Computed values

## wurtzite AlN with Gd on 33.3% of the cation sites, (0001) film at -1% biaxial strain, one quasi-random Al32Gd16N48 cell
PBEsol results
remark: the same calculation in r2SCAN+rVV10 missed its lab check
high-frequency dielectric constant perpendicular to the c axis: 5.96
optical dielectric constant along the c-axis: 6.01

## wz-GaN with a cation-site Y concentration of 16.7%, (0001)-oriented film at +1% biaxial strain, single Ga40Y8N48 special quasirandom structure
PBEsol results
remark: the same calculation in r2SCAN+rVV10 missed its lab check
high-frequency dielectric constant perpendicular to the c axis: 6.34
optical dielectric constant along the c-axis: 6.43

## wurtzite AlN with Li on 12.5% of the cation sites and Ta on 12.5% of the cation sites, stress-free, one quasi-random Al36Li6Ta6N48 cell
r²SCAN+rVV10 results
remark: this method missed its lab check; the gap is narrow, which makes responses unsure
high-frequency dielectric constant perpendicular to the c axis: 5.37
optical dielectric constant along the c-axis: 6.17

## wz-GaN with a cation-site Er concentration of 41.7%, 0 GPa, Ga28Er20N48 quasirandom supercell, single configuration
r²SCAN results
remark: the same calculation in r2SCAN+rVV10 missed its lab check
high-frequency dielectric constant perpendicular to the c axis: 6.00
optical dielectric constant along the c-axis: 6.08

## Li-Ta co-doped wurtzite AlN with 16.7% Li and 16.7% Ta on the cation sites, 0 GPa, Al32Li8Ta8N48 quasirandom supercell, single configuration
r²SCAN results
remark: the same calculation in r2SCAN+rVV10 missed its lab check
high-frequency dielectric constant perpendicular to the c axis: 5.21
optical dielectric constant along the c-axis: 5.66

## Ga-Y co-doped wurtzite AlN with 16.7% Ga and 16.7% Y on the cation sites, 0 GPa, Al32Ga8Y8N48 quasirandom supercell, single configuration
PBEsol results
remark: the same calculation in r2SCAN+rVV10 missed its lab check
high-frequency dielectric constant perpendicular to the c axis: 5.37
optical dielectric constant along the c-axis: 5.50

## wz-Al0.67Sc0.33N with a cation-site Lu concentration of 8.33%, 0 GPa, Al28Sc16Lu4N48 quasirandom supercell, single configuration
r²SCAN+rVV10 results
remark: this method missed its lab check
high-frequency dielectric constant perpendicular to the c axis: 5.17
optical dielectric constant along the c-axis: 5.40

## wz-Al0.75Sc0.25N with a cation-site Ga concentration of 16.7%, (0001)-oriented film at +2% biaxial strain, single Al28Sc12Ga8N48 special quasirandom structure
r²SCAN results
remark: the same calculation in r2SCAN+rVV10 missed its lab check
high-frequency dielectric constant perpendicular to the c axis: 5.01
optical dielectric constant along the c-axis: 5.22

## wurtzite GaN with La on 8.33% of the cation sites, (0001) film at +3% biaxial strain, one quasi-random Ga44La4N48 cell
LDA results
remark: the same calculation in r2SCAN+rVV10 missed its lab check
high-frequency dielectric constant perpendicular to the c axis: 6.46
optical dielectric constant along the c-axis: 6.38

## Mg-Ge co-doped wurtzite GaN with 8.33% Mg and 8.33% Ge on the cation sites, 0 GPa, Ga40Mg4Ge4N48 quasirandom supercell, single configuration
HSE06 results
remark: the same calculation in r2SCAN+rVV10 missed its lab check
high-frequency dielectric constant perpendicular to the c axis: 5.04
optical dielectric constant along the c-axis: 5.18

## wurtzite AlN with Gd on 8.33% of the cation sites, (0001) film at 0% biaxial strain, one quasi-random Al44Gd4N48 cell
PBEsol results
remark: the same calculation in r2SCAN+rVV10 missed its lab check
high-frequency dielectric constant perpendicular to the c axis: 4.92
optical dielectric constant along the c-axis: 5.11

## wz-GaN with a cation-site Yb concentration of 16.7%, 0 GPa, Ga40Yb8N48 quasirandom supercell, single configuration
r²SCAN+rVV10 results
remark: this method missed its lab check
high-frequency dielectric constant perpendicular to the c axis: 5.65
optical dielectric constant along the c-axis: 5.78

## wz-GaN with a cation-site B concentration of 8.33%, (0001)-oriented film at +1% biaxial strain, single Ga44B4N48 special quasirandom structure
r²SCAN results
remark: the same calculation in r2SCAN+rVV10 missed its lab check
high-frequency dielectric constant perpendicular to the c axis: 5.45
optical dielectric constant along the c-axis: 5.54

## Li-P co-doped wurtzite GaN with 4.17% Li and 4.17% P on the cation sites, 0 GPa, Ga44Li2P2N48 quasirandom supercell, single configuration
r²SCAN results
remark: the same calculation in r2SCAN+rVV10 missed its lab check
high-frequency dielectric constant perpendicular to the c axis: 5.33
optical dielectric constant along the c-axis: 5.48

## AlN in the wurtzite structure with 2.08% of its cations and 2.08% of its nitrogen atoms removed to form compensating vacancies, Al47N47 supercell, cell shape and volume relaxed to zero stress
LDA results
remark: the same calculation in r2SCAN+rVV10 missed its lab check
high-frequency dielectric constant perpendicular to the c axis: 4.59
optical dielectric constant along the c-axis: 4.71

## Ca-Ti co-doped wurtzite AlN with 8.33% Ca and 8.33% Ti on the cation sites, 0 GPa, Al40Ca4Ti4N48 quasirandom supercell, single configuration
HSE06 results
remark: the same calculation in r2SCAN+rVV10 missed its lab check
high-frequency dielectric constant perpendicular to the c axis: 4.53
optical dielectric constant along the c-axis: 4.78

## wz-ZnO with a cation-site Be concentration of 8.33%, (0001)-oriented film at +1% biaxial strain, single Zn44Be4O48 special quasirandom structure
r²SCAN+rVV10 results
remark: this method missed its lab check
high-frequency dielectric constant perpendicular to the c axis: 4.20
optical dielectric constant along the c-axis: 4.23

## wz-ZnO with a cation-site Mg concentration of 50%, 0 GPa, Zn24Mg24O48 quasirandom supercell, single configuration
r²SCAN results
remark: the same calculation in r2SCAN+rVV10 missed its lab check
high-frequency dielectric constant perpendicular to the c axis: 3.38
optical dielectric constant along the c-axis: 3.45

## (Mg, Hf)-codoped wurtzite AlN (12.5% and 12.5% of cation sites, respectively) with consecutive basal planes filled in turn by the dopants, Al36Mg6Hf6N48 supercell, cell shape and volume relaxed to zero stress
LDA results
remark: the same calculation in r2SCAN+rVV10 missed its lab check
high-frequency dielectric constant perpendicular to the c axis: 5.07
optical dielectric constant along the c-axis: 5.15

## wurtzite ZnO with Mg on 50% of the cation sites, with the dopants filling whole columns along c, stress-free, Zn24Mg24O48 cell
r²SCAN+rVV10 results
remark: this method missed its lab check
high-frequency dielectric constant perpendicular to the c axis: 3.40
optical dielectric constant along the c-axis: 3.47

## wz-AlN with a cation-site La concentration of 8.33%, (0001)-oriented film at -1% biaxial strain, single Al44La4N48 special quasirandom structure
r²SCAN results
remark: the same calculation in r2SCAN+rVV10 missed its lab check
high-frequency dielectric constant perpendicular to the c axis: 4.64
optical dielectric constant along the c-axis: 4.81

## Mg-Si co-doped wurtzite AlN with 8.33% Mg and 8.33% Si on the cation sites, (0001)-oriented film at -1% biaxial strain, single Al40Mg4Si4N48 special quasirandom structure
PBEsol results
remark: the same calculation in r2SCAN+rVV10 missed its lab check
high-frequency dielectric constant perpendicular to the c axis: 4.55
optical dielectric constant along the c-axis: 4.81

## In-Gd co-doped wurtzite AlN with 4.17% In and 4.17% Gd on the cation sites, 0 GPa, Al44In2Gd2N48 quasirandom supercell, single configuration
PBEsol results
remark: the same calculation in r2SCAN+rVV10 missed its lab check
high-frequency dielectric constant perpendicular to the c axis: 4.85
optical dielectric constant along the c-axis: 5.05

## wurtzite Al0.75Sc0.25N doped with Zn on 18.8% of cation sites and charge-compensated by vacancies on 6.25% of the N sites, 0 GPa, Al27Sc12Zn9N45 quasirandom supercell, single configuration
HSE06 results
remark: the same calculation in r2SCAN+rVV10 missed its lab check
high-frequency dielectric constant perpendicular to the c axis: 4.74
optical dielectric constant along the c-axis: 5.00

## wurtzite AlN with Si on 18.8% of the cation sites and compensating vacancies on 6.25% of the cation sites, stress-free, one quasi-random Al36Si9N48 cell
r²SCAN results
remark: the same calculation in r2SCAN+rVV10 missed its lab check
high-frequency dielectric constant perpendicular to the c axis: 4.17
optical dielectric constant along the c-axis: 4.34

## Zn-Si co-doped wurtzite AlN with 8.33% Zn and 8.33% Si on the cation sites, (0001)-oriented film at -3% biaxial strain, single Al40Zn4Si4N48 special quasirandom structure
LDA results
remark: the same calculation in r2SCAN+rVV10 missed its lab check
high-frequency dielectric constant perpendicular to the c axis: 4.55
optical dielectric constant along the c-axis: 4.88

## wurtzite Al0.75Sc0.25N with Mg on 8.33% of the cation sites and Hf on 8.33% of the cation sites, stress-free, one quasi-random Al28Sc12Hf4Mg4N48 cell
r²SCAN results
remark: the same calculation in r2SCAN+rVV10 missed its lab check
high-frequency dielectric constant perpendicular to the c axis: 5.01
optical dielectric constant along the c-axis: 5.30

## wurtzite-structure AlN with 6.25% cation-site occupancy by zirconium and 2.08% charge-compensating metal-site vacancies, (0001)-oriented film at -3% biaxial strain, single Al44Zr3N48 special quasirandom structure
PBEsol results
remark: the same calculation in r2SCAN+rVV10 missed its lab check
high-frequency dielectric constant perpendicular to the c axis: 4.80
optical dielectric constant along the c-axis: 5.10

## Li-Nb co-doped wurtzite GaN with 4.17% Li and 4.17% Nb on the cation sites, 0 GPa, Ga44Li2Nb2N48 quasirandom supercell, single configuration
LDA results
remark: the same calculation in r2SCAN+rVV10 missed its lab check
high-frequency dielectric constant perpendicular to the c axis: 5.91
optical dielectric constant along the c-axis: 6.14

## Li-P co-doped wurtzite GaN with 8.33% Li and 8.33% P on the cation sites, 0 GPa, Ga40Li4P4N48 quasirandom supercell, single configuration
PBEsol results
remark: the same calculation in r2SCAN+rVV10 missed its lab check
high-frequency dielectric constant perpendicular to the c axis: 5.92
optical dielectric constant along the c-axis: 6.17

## wz-ZnO with a cation-site Ca concentration of 8.33%, (0001)-oriented film at -3% biaxial strain, single Zn44Ca4O48 special quasirandom structure
r²SCAN results
remark: the same calculation in r2SCAN+rVV10 missed its lab check
high-frequency dielectric constant perpendicular to the c axis: 4.13
optical dielectric constant along the c-axis: 4.32

## wz-AlN with a cation-site Sc concentration of 4.17%, 0 GPa, Al46Sc2N48 quasirandom supercell, single configuration
HSE06 results
remark: the same calculation in r2SCAN+rVV10 missed its lab check
high-frequency dielectric constant perpendicular to the c axis: 4.21
optical dielectric constant along the c-axis: 4.39